| crystal | symmetry | system | functional | calculated band gap [eV] | experiment |
|---|---|---|---|---|---|
| WC-type NbN | P-6m2, hexagonal | uniaxial strain ε = -0.5% along [0001] | LDA | 0.00 | unstrained NbN (phase not stated): band gap 0 eV (a metal, no gap) |
| strontium barium titanium oxide (SrBaTi2O6) | P4/mmm, tetragonal | (001) biaxial strain, ε = +2% | PBEsol | 1.72 | Ba0.5Sr0.5TiO3 (alloy, Pm-3m): optical gap 3.96 eV (film) |
| rutile NbO2 | - | - | RPBE | 0.00 | NbO2 (I41/a): band gap 0.88 eV |
| strontium bismuth niobium oxide (Sr2BiNbO6) | Pmm2, orthorhombic | - | HSE06@PBE | 2.78 | - |
| Ruddlesden-Popper Sr2ZrO4 | I4/mmm, tetragonal | - | PBE | 3.23 | - |
| palladium aluminum lead bromide (Pd3AlPb2Br2) | Imm2, orthorhombic | at a pressure of 4.5 GPa | r2SCAN | 0.00 | - |
| tungsten molybdenum sulfide (W2MoS6) | - | 2D slab, uniaxial Δa/a0 = +2.4%, with a the shortest lattice vector | HSE03 | 2.15 | - |
| lanthanum cerium bromide (LaCeBr6) | P-6, hexagonal | uniaxial strain ε = -2% along [11-20] | PBE | 0.00 | - |
| GaAlAsSb | P3m1, trigonal | at a pressure of 0.5 GPa | PW91 | 0.31 | - |
| Al3NPAs | P3m1, trigonal | uniaxial strain ε = -2.4% along [0001] | HSE06 | 0.30 | - |
| PtTa4C4Sn | P3m1, trigonal | - | PBE+SOC | 0.00 | - |
| W3MoSe2Te6 | Pm, monoclinic | - | rev-vdW-DF2 | 0.00 | - |